Computed values

MACE-MPA-0 (machine-learned potential) gives CuInGe2O6 [R3] a C44 of 36.96 GPa, a highest phonon frequency at q = 0 for the cell used in the calculation of 602.7 cm⁻¹, a ν$_{H}$ of 0.315, an isotropic aggregate V$_{P}$ of 5.811 km s⁻¹, a transverse sound velocity v$_{t}$ of the polycrystalline aggregate of 3.020 km s⁻¹ and an elastic-constant Debye temperature T$_{D}$ of 449.5 K.

DFT-r2SCAN gives Zr$_{2}$TiNb$_{3}$ [P-6m2, no. 187] (remark: doubtful: the cell and its end members may not have kept one structure) a mixing enthalpy with respect to P-6m2 ZrTi$_{2}$ and P-6m2 ZrNb$_{2}$ of 20.45 meV atom⁻¹.